Computed values

| Compound | Symmetry | Functional | Density [g/cm³] | Energy above competing phases [meV/atom] | Cohesive energy [eV/atom] |
|---|---|---|---|---|---|
| RbPaSe3 | Pnma | r2SCAN+rVV10 | 5.76 | 18 | 4.73 |